amorphous Si₃N₄ surface with 4.3 NH₂ nm⁻² and 4.3 NH nm⁻², reaction [C11H19O2]* + Hf(NMe2)4 → NMe2* + [C11H19O2]Hf(NMe2)3 (Hf(NMe2)4 = tetrakis(dimethylamido)hafnium) at a full inhibitor layer of 2,2,6,6-tetramethyl-3,5-heptanedione (enol) (bound by Hthd + NH2* → C11H19O2* + NH3; 1.7 per nm²), surface cell area 1.16 nm², p = 10 Pa by transition-state theory on ωB97M-V//r2SCAN+rVV10 (remark: not checked against measurements; from a constrained structure, not a true saddle; its edge-sharing tetrahedra may be unusually reactive; one patch of a glass that a learned potential made; the slab has a lower form; with estimated vibrations) → log10(k/s⁻¹) from the adsorbed state at 250 °C -57.8